Calculations on the gas-phase dissociation SeH(OiPr) → Se(OiPr) + H with CCSD(T)//ωB97X-D3(BJ) (remark: not checked against measurements) yield a BDE at 0 K of 2.94 eV.

With CCSD(T)//ωB97X-D3(BJ), we obtain for the gas-phase dissociation CoClBr2 → CoClBr + Br (remark: not checked against measurements; some of this molecule's thresholds have a large triples correction) a BDE at 0 K of 1.32 eV.

With CCSD(T)//ωB97X-D3(BJ), we obtain for the gas-phase dissociation MoO2Cl(NH2) → MoOCl(NH2) + O (remark: not checked against measurements; some of this molecule's thresholds have a large triples correction; a ground state's spin is unsure) a BDE at 0 K of 6.57 eV.

With ωB97M-V//ωB97X-D3(BJ), we obtain for cleavage of the TaF₄–SiH₃ bond in gas-phase Ta(SiH₃)F₄ (remark: not checked against measurements) a BDE at 0 K of 2.32 eV.

Calculations on the gas-phase dissociation Rh(Me-amd)(CO) → Rh(CO) + Me-amd (Me-amd: N,N'-dimethylacetamidinato) with ωB97M-V//ωB97X-D3(BJ) (remark: not checked against measurements) yield a BDE at 0 K of 3.02 eV.

Calculations on the gas-phase dissociation Ru(allyl)I(CO)2 → RuI(CO)2 + allyl with ωB97M-V//ωB97X-D3(BJ) (remark: not checked against measurements) yield a BDE at 0 K of 2.46 eV.

Calculations on the gas-phase dissociation GaBrI → GaBr + I with ωB97M-V//ωB97X-D3(BJ) (remark: not checked against measurements) yield a BDE at 0 K of 0.82 eV.

With r2SCAN-D4//ωB97X-D3(BJ), we obtain for the gas-phase dissociation Mo(CO)(CNMe) → Mo(CO) + CNMe (CNMe: methyl isocyanide) (remark: not checked against measurements; a ground state's spin is unsure) a BDE at 0 K of 1.97 eV.

With r2SCAN-D4//ωB97X-D3(BJ), we obtain for the gas-phase dissociation RhCp(C2H4) → RhCp + C2H4 (remark: not checked against measurements) a BDE at 0 K of 2.07 eV.

Calculations on the gas-phase dissociation ZrF2Cl → ZrF2 + Cl with PBE0-D3(BJ)//ωB97X-D3(BJ) (remark: not checked against measurements; a ground state's spin is unsure) yield a BDE at 0 K of 5.32 eV.

With r2SCAN-D4//ωB97X-D3(BJ), we obtain for the VOF₂ + F channel of gas-phase VOF₃ dissociation (remark: not checked against measurements) a BDE at 0 K of 5.37 eV.

With CCSD(T)//ωB97X-D3(BJ), we obtain for the RuO₃F + F channel of gas-phase RuO₃F₂ dissociation (remark: not checked against measurements; some of this molecule's thresholds have a large triples correction) a BDE at 0 K of 1.75 eV.

With ωB97M-V//ωB97X-D3(BJ), we obtain for cleavage of the AlCl₂–H₂O bond in gas-phase AlCl₂(OH₂) (remark: not checked against measurements) a BDE at 0 K of 0.80 eV.

Calculations on the gas-phase dissociation ReO(OMe) → ReO + OCH3 with PBE0-D3(BJ)//ωB97X-D3(BJ) (remark: not checked against measurements; a ground state's spin is unsure; lacks the spin-orbit correction) yield a BDE at 0 K of 4.59 eV.

Calculations on the GaO + Cl channel of gas-phase GaOCl dissociation with r2SCAN-D4//ωB97X-D3(BJ) (remark: not checked against measurements) yield a BDE at 0 K of 3.69 eV.

Calculations on the gas-phase dissociation SiH2(PMe3) → SiH(PMe3) + H with ωB97M-V//ωB97X-D3(BJ) (remark: not checked against measurements) yield a BDE at 0 K of 3.28 eV.

Calculations on the CF₂CFCF + F channel of gas-phase CF₂CFCF₂ dissociation (parent molecule: pentafluoroallyl radical) with B2GP-PLYP-D3(BJ)//ωB97X-D3(BJ) (remark: not checked against measurements) yield a BDE at 0 K of 4.30 eV.

With PBE0-D3(BJ)//ωB97X-D3(BJ), we obtain for the gas-phase dissociation HtBu-amd → CH3C(NH)NC(CH3)3 + tBu (parent molecule: N,N'-di-tert-butylacetamidine) (remark: not checked against measurements) a BDE at 0 K of 3.10 eV.

With PBE0-D3(BJ)//ωB97X-D3(BJ), we obtain for cleavage of the IrO(OH)–OH bond in gas-phase IrO(OH)₂ (remark: not checked against measurements) a BDE at 0 K of 3.08 eV.

Calculations on the TiH₃ + H channel of gas-phase TiH₄ dissociation with r2SCAN-D4//ωB97X-D3(BJ) (remark: not checked against measurements) yield a BDE at 0 K of 2.43 eV.

Calculations on the gas-phase dissociation SiF3(OEt) → SiF2(OEt) + F with ωB97M-V//ωB97X-D3(BJ) (remark: not checked against measurements) yield a BDE at 0 K of 7.06 eV.

With ωB97M-V//ωB97X-D3(BJ), we obtain for the gas-phase dissociation LaO(OH) → LaO + OH (remark: not checked against measurements) a BDE at 0 K of 4.79 eV.

Calculations on the gas-phase dissociation Sb(iPr)Cl2 → SbCl2 + iPr with ωB97M-V//ωB97X-D3(BJ) (remark: not checked against measurements) yield a BDE at 0 K of 2.28 eV.

Calculations on the gas-phase dissociation GeCl3(OiPr) → GeCl3 + OiPr with PBE0-D3(BJ)//ωB97X-D3(BJ) (remark: not checked against measurements) yield a BDE at 0 K of 3.51 eV.